First-principles data

PBEsol (partly with r2SCAN force constants) + T-matrix and Boltzmann transport run on 4H-CSi (P63mc), Ir(C) center, 4H structure, iridium relaxes away from the quasi-cubic carbon site, net charge -1, 1 × 10^20 defects/cm^3, ignoring scattering by free carriers, mean over all directions (remark: the same calculation in r2SCAN missed its lab check on dopants that give free carriers; the defect's scattering is probably a little low; from a small supercell, whose images affect the defect strongly) finished: reduction of the lattice thermal conductivity at 300 K = 75 %, added thermal resistivity at 300 K = 7.2 m K/kW